Calculated properties

- CsGdMnS₃ [Cmcm]: DFT-HSE06 calculated band gap 3.1 eV
- LiHoSn [P6₃mc]: DFT-r2SCAN formation energy -0.7 eV/atom
- CuMg₅Cl₁₂ [C2/m]: r2SCAN+U+rVV10 field gradient Vzz (Cu) -20.4 ×10²¹ V/m², field gradient's asymmetry (Cu) 0.03, quadrupole coupling size (Cu) 109 MHz, highest NQR line (Cu) 54.4 MHz
- BaSrCu₁₀ [Pmmm]: DFT-r2SCAN mean Bader charge (Ba) 1.16 e, mean Bader charge (Sr) 1.34 e, mean Bader charge (Cu) -0.25 e
- KTl₂InCl₆ [R3̄]: r2SCAN+rVV10 distance to the next valence band 0.10 eV
- NaPb₂NpBr₈ [P2/m]: r2SCAN+U formation energy -1.5 eV/atom
- La₂TiRh₄Si₃ [P4̄m2]: DFT-r2SCAN resistivity times mean free path along worst axis 54.2 ×10⁻¹⁶ Ω m²
- LaNi₅Ga₂ [Immm]: DFT-r2SCAN colour CIELAB (L*) 82, colour CIELAB (a*) 2, colour CIELAB (b*) 5, colour CIELAB (C*) 6